DFT results

crystal; symmetry; experimental value; theory; remark; result
Sc2HfN; C2221; -; DFT-r2SCAN; the magnetic order is undecided; "largest atomic magnetic moment 0.17 Bohr magnetons; Js 0.25 T; absolute value of the spin polarization at EF 21 %; energy change from FM to the most stable non-FM ordering 1 meV per magnetic atom"
strontium ruthenium oxide SrRu₃O₉; P-3m1; -; DFT-r2SCAN; -; "largest atomic magnetic moment 1.07 Bohr magnetons; Js 0.00 T; absolute value of the spin polarization at EF 0.00 %; energy change from FM to the most stable non-FM ordering -151 meV per magnetic atom"
intermetallic Mn₂CoAl; F-43m; saturation moment per atom = 0.487 μB (inverse Heusler, arc-melted); DFT-r2SCAN; -; "largest atomic magnetic moment 3.37 Bohr magnetons; Js 0.46 T; absolute value of the spin polarization at EF 71 %; energy change from FM to the most stable non-FM ordering -109 meV per magnetic atom"
KNaMn₄As₂Te₂; Amm2; -; r2SCAN+rVV10; -; "largest atomic magnetic moment 4.00 Bohr magnetons; Js 0.00 T; energy change from FM to the most stable non-FM ordering -419 meV per magnetic atom"
Ca11Fe2O14; P-3m1; -; r2SCAN+U; -; "largest atomic magnetic moment 3.70 Bohr magnetons; Js 0.00 T; energy change from FM to the most stable non-FM ordering -122 meV per magnetic atom"
niobium tungsten cobalt boride Nb₂WCoB₃; Cmcm; -; DFT-r2SCAN; the magnetic order is undecided; "largest atomic magnetic moment 0.42 Bohr magnetons; Js 0.00 T; absolute value of the spin polarization at EF 0.00 %; energy change from FM to the most stable non-FM ordering -1 meV per magnetic atom"
chromium niobium ruthenium selenide CrNbRuSe₆; P-1; -; r2SCAN+rVV10; the magnetic order is undecided; "largest atomic magnetic moment 2.67 Bohr magnetons; Js 0.00 T; absolute value of the spin polarization at EF 0.00 %; energy change from FM to the most stable non-FM ordering -3 meV per magnetic atom"
Ni₄V₄SbTe₇; Pm; -; r2SCAN+rVV10; -; "largest atomic magnetic moment 1.74 Bohr magnetons; Js 0.00 T; absolute value of the spin polarization at EF 0.00 %; energy change from FM to the most stable non-FM ordering -65 meV per magnetic atom"
La2Ni2Se5; Cmc21; -; r2SCAN+rVV10; -; "largest atomic magnetic moment 1.38 Bohr magnetons; Js 0.00 T"
yttrium copper oxide Y₂CuO₄; Cmce; -; DFT-HSE06; -; "largest atomic magnetic moment 0.66 Bohr magnetons; Js 0.00 T; energy change from FM to the most stable non-FM ordering -135 meV per magnetic atom"
strontium lanthanum nickel nitride SrLa₅Ni₂N₆; P4/nmm; -; DFT-r2SCAN; the magnetic order is undecided; "largest atomic magnetic moment 0.48 Bohr magnetons; Js 0.06 T; absolute value of the spin polarization at EF 79 %; energy change from FM to the most stable non-FM ordering 1 meV per magnetic atom"
lithium iron arsenide LiFeAs; P4/nmm; -; DFT-r2SCAN; -; "largest atomic magnetic moment 2.82 Bohr magnetons; Js 0.00 T; absolute value of the spin polarization at EF 0.00 %; energy change from FM to the most stable non-FM ordering -121 meV per magnetic atom"
SrFeAsO; P2₁/m; -; DFT-r2SCAN; -; "largest atomic magnetic moment 3.30 Bohr magnetons; Js 0.00 T; absolute value of the spin polarization at EF 0.00 %; energy change from FM to the most stable non-FM ordering -169 meV per magnetic atom"
lanthanum cobalt silicide LaCoSi₂; Cmcm; -; DFT-r2SCAN; the magnetic order is undecided; "largest atomic magnetic moment 0.55 Bohr magnetons; Js 0.00 T; absolute value of the spin polarization at EF 0.00 %; energy change from FM to the most stable non-FM ordering -2 meV per magnetic atom"
aluminum oxide Al₃O₅; P-1; -; DFT-r2SCAN; -; "largest atomic magnetic moment 0.56 Bohr magnetons; Js 0.00 T; energy change from FM to the most stable non-FM ordering -34 meV per magnetic atom"
Zr3CoZn; I4mm; -; DFT-r2SCAN; -; "largest atomic magnetic moment 1.60 Bohr magnetons; Js 0.20 T; absolute value of the spin polarization at EF 21 %; energy change from FM to the most stable non-FM ordering 8 meV per magnetic atom"